HSE06 on r2SCAN+rVV10 geometries predicts that a free-standing (011) film of 8 cation layers cut from polar orthorhombic (Pca21) Hf0.5Zr0.5O2 (polar axis c, Hf and Zr in alternate planes, at -3% biaxial strain, with 1 × (OH⁻ added on the positive face and H⁺ added on the negative face) per 35 Å² cell) (remark: not checked against measurements; sensitive to the arrangement of H; the k-mesh can miss a band edge) has an electron affinity (from the bulk band edge, polarization's positive face) of 2.27 eV and an electron affinity (from the bulk band edge, polarization's negative face) of 1.18 eV.